{"compound": "reaction Hhfac* → hfac* + H* on Ir(211)", "system": "Hhfac: hexafluoroacetylacetone (enol), hfac: hexafluoroacetylacetonate", "method": "harmonic transition-state theory on RPBE//rev-vdW-DF2", "log10 of the forward rate constant in s⁻¹ (200 °C)": 3.4, "log10 of the forward rate constant in s⁻¹ (300 °C)": 5.1, "log10 of the forward rate constant in s⁻¹ (400 °C)": 6.3, "log10 of the backward rate constant in s⁻¹ (300 °C, per site at unit coverages)": -1.2, "log10 of the reaction probability per collision from the gas (300 °C)": -7.6}
{"compound": "gaseous MePO3H2⁺", "system": "doublet, cation of: methylphosphonic acid", "method": "ωB97X-D3(BJ)", "Hirshfeld spin population on each OH group": 0.05, "Hirshfeld spin population on the O atom that bears no H": 0.86}